Compound	Case	Method	Remark	Rice-Wang strengthening energy per solute atom (positive = strengthening, negative = embrittling), solute in its most stable site on either fracture surface [eV]	Change in ideal work of separation per area, solute in its most stable free-surface site on either side [J m-2]	Energy to transfer the solute from a substitutional site in bulk RhAl to its most stable site on either fracture surface [eV]
substitutional P on the Rh site at the Σ3 (111)[1-10] symmetric tilt grain boundary of CsCl-type RhAl	one impurity atom per 0.61 nm²	r2SCAN meta-GGA	not checked against measurements; the fracture surfaces are metastable	-1.62	-0.42	-3.82